Computed values

Task: estimate the ωB97M-V//ωB97X-D3(BJ) result for gaseous MoO2(NH2)(iPr-amd) (name: amido(N,N'-diisopropylacetamidinato)dioxomolybdenum) (remark: not checked against measurements).
Answer: vertical ionization energy 7.97 eV, adiabatic ionization energy (AIE) 7.67 eV, vertical electron affinity EA_v 0.06 eV, AEA 1.10 eV and vertical detachment energy of the anion 2.08 eV

Q: What does CCSD(T)//ωB97X-D3(BJ) give for gaseous ZnCl2(NCMe) (name: (acetonitrile)dichlorozinc) (remark: not checked against measurements)?
A: The vertical ionization energy is 10.50 eV, the adiabatic ionization energy (AIE) is 9.68 eV, the adiabatic EA (anion relaxes to weakly associated fragments) is 0.88 eV and the negative-ion vertical detachment energy (ion made up of loosely held fragments) is 2.82 eV.

Task: estimate the PBE0-D3(BJ)//ωB97X-D3(BJ) result for gaseous AlCl2(hmds) (name: (bis(trimethylsilyl)amido)dichloroaluminium).
Answer: vertical ionization energy 8.75 eV

Task: estimate the r2SCAN-D4//ωB97X-D3(BJ) result for gaseous VH(vinyl)3 (name: hydridotrivinylvanadium) (remark: not checked against measurements).
Answer: vertical ionization energy 6.80 eV, adiabatic ionization energy (rearranged cation) 4.26 eV, vertical electron affinity EA_v 0.56 eV, EA_ad (rearranged anion structure) 1.77 eV and anion VDE (rearranged anion structure) 2.27 eV

Q: What does CCSD(T)//ωB97X-D3(BJ) give for gaseous PhPO3H2 (name: phenylphosphonic acid)?
A: The vertical ionization energy is 9.68 eV.

Q: What does PBE0-D3(BJ)//ωB97X-D3(BJ) give for gaseous V(vinyl)4 (name: tetravinylvanadium) (remark: not checked against measurements)?
A: The vertical ionization energy is 7.26 eV, the adiabatic ionization energy (rearranged cation) is 4.61 eV, the vertical electron affinity EA_v is 1.66 eV, the AEA is 2.07 eV and the vertical detachment energy of the anion is 2.37 eV.

Task: estimate the CCSD(T)//ωB97X-D3(BJ) result for gaseous Te(NH2)(OtBu) (name: amido(tert-butoxo)tellurium) (remark: not checked against measurements).
Answer: vertical ionization energy 7.99 eV, adiabatic ionization energy (AIE) 7.63 eV, AEA 0.64 eV and vertical detachment energy of the anion 2.10 eV

Q: What does r2SCAN-D4//ωB97X-D3(BJ) give for gaseous PdCp2 (name: bis(cyclopentadienyl)palladium) (remark: not checked against measurements; a ground state's spin is unsure)?
A: The vertical ionization energy is 6.02 eV, the vertical electron affinity EA_v is 0.45 eV and the EA_ad (rearranged anion structure) is 1.36 eV.

Task: estimate the CCSD(T)//ωB97X-D3(BJ) result for gaseous MoCl(NCMe)2 (name: bis(acetonitrile)chloromolybdenum) (remark: not checked against measurements).
Answer: vertical ionization energy 7.71 eV, vertical electron affinity EA_v 1.14 eV and vertical detachment energy of the anion 1.91 eV

Task: estimate the PBE0-D3(BJ)//ωB97X-D3(BJ) result for gaseous ZrCl3(hmds) (name: (bis(trimethylsilyl)amido)trichlorozirconium) (remark: not checked against measurements).
Answer: vertical ionization energy 9.05 eV, adiabatic ionization energy (AIE) 8.54 eV, vertical electron affinity EA_v 0.58 eV, AEA 1.28 eV and vertical detachment energy of the anion 1.91 eV

Q: What does ωB97M-V//ωB97X-D3(BJ) give for gaseous Nb(SiMe3)F4 (name: tetrafluoro(trimethylsilyl)niobium) (remark: not checked against measurements)?
A: The vertical ionization energy is 9.29 eV, the adiabatic ionization energy (rearranged cation) is 6.96 eV, the vertical electron affinity EA_v is 0.97 eV, the AEA is 1.83 eV and the vertical detachment energy of the anion is 2.47 eV.

Q: What does B2GP-PLYP-D3(BJ)//ωB97X-D3(BJ) give for gaseous Ni(OH)(hfac) (name: (hexafluoroacetylacetonato)(hydroxo)nickel) (remark: not checked against measurements)?
A: The vertical ionization energy is 10.36 eV, the vertical electron affinity EA_v is 2.41 eV, the AEA is 2.60 eV and the vertical detachment energy of the anion is 2.88 eV.

Task: estimate the ωB97M-V//ωB97X-D3(BJ) result for gaseous Cr(CO)5(PH3) (name: pentacarbonyl(phosphine)chromium) (remark: not checked against measurements; the double hybrid and the other functionals disagree).
Answer: vertical ionization energy 7.75 eV

Task: estimate the r2SCAN-D4//ωB97X-D3(BJ) result for gaseous Pd(OH)(Me-amd) (name: (N,N'-dimethylacetamidinato)(hydroxo)palladium) (remark: not checked against measurements).
Answer: vertical ionization energy 7.60 eV, adiabatic ionization energy (AIE) 7.27 eV, vertical electron affinity EA_v 0.57 eV, AEA 1.18 eV and vertical detachment energy of the anion 2.06 eV

Q: What does r2SCAN-D4//ωB97X-D3(BJ) give for gaseous BMe2(acac) (name: (acetylacetonato)dimethylborane) (remark: not checked against measurements)?
A: The vertical ionization energy is 8.28 eV, the adiabatic ionization energy (AIE) is 7.76 eV, the vertical electron affinity EA_v is 0.28 eV, the AEA is 0.68 eV and the vertical detachment energy of the anion is 0.88 eV.

Q: What does ωB97M-V//ωB97X-D3(BJ) give for gaseous CoCp(C2Me2)(CO) (name: (2-butyne)(carbonyl)(cyclopentadienyl)cobalt) (remark: not checked against measurements; the double hybrid and the other functionals disagree)?
A: The vertical ionization energy is 6.84 eV, the adiabatic ionization energy (AIE) is 6.19 eV and the EA_ad (rearranged anion structure) is 0.94 eV.

Q: What does PBE0-D3(BJ)//ωB97X-D3(BJ) give for gaseous BMe2(dmp) (name: (3-dimethylaminopropyl)dimethylborane) (remark: not checked against measurements)?
A: The vertical ionization energy is 8.83 eV and the adiabatic ionization energy (AIE) is 7.66 eV.

Task: estimate the B2GP-PLYP-D3(BJ)//ωB97X-D3(BJ) result for gaseous GaMe2(iPr-amd) (name: (N,N'-diisopropylacetamidinato)dimethylgallium) (remark: not checked against measurements).
Answer: vertical ionization energy 7.60 eV and adiabatic ionization energy (AIE) 7.31 eV